With RPBE//rev-vdW-DF2, we obtain for (CH$_{3}$)$_{3}$CNH$_{2}$* → CH$_{3}$C(CH$_{2}$)(CH$_{3}$)NH$_{2}$* + H* on Cp-precovered Rh(111) (1.9 Cp/nm²) (in-plane cell area 1.57 nm²) (remark: the clean surface's cell may differ in width) a ΔE$_{a}$,app (covered − clean), with gas-phase reference states of 0.59 eV. With rev-vdW-DF2, we obtain for the reaction Ru(cymene)(tmm)* → Ru(cymene)* + tmm* on Ru(0001) precovered with 7.5 O per nm² (1.59 nm² cell, cymene: p-cymene, tmm: trimethylenemethane) (remark: this method missed its lab check on clean surfaces' barriers; the clean surface's value is doubtful; only an estimate, as no saddle converged; it binds differently on the clean surface) a ΔE$_{a}$,app (covered − clean), with gas-phase reference states of -0.89 eV. Calculations on the reaction CH3OH* → CH3O* + H* on Ir(111) precovered with 1.9 hfac per nm² (1.61 nm² cell, hfac: hexafluoroacetylacetonate) with optB88-vdW//rev-vdW-DF2 (remark: the same calculation in rev-vdW-DF2 missed its lab check on clean surfaces' barriers; the barrier may be too high, as the path starts above the reactants' lowest state; the clean surface's cell may differ in width) yield a ΔE$_{a}$,app (covered − clean), with gas-phase reference states of 0.10 eV. Calculations on the surface step Mo(CH$_{2}$CHCH$_{2}$)$_{4}$* + H* → Mo(CH$_{2}$CHCH$_{2}$)$_{3}$* + CH$_{3}$CHCH$_{2}$* on an Mo(110) slab carrying 11.4 preadsorbed H atoms per nm² (in-plane cell area 1.75 nm²) with rev-vdW-DF2 (remark: this method missed its lab check on clean surfaces' barriers; the barrier may be too high, as the path starts above the reactants' lowest state; an earlier saddle may be higher; the clean surface's cell may differ in width; the clean surface's value is doubtful) yield a ΔE$_{a}$,app (covered − clean), with gas-phase reference states of 1.47 eV.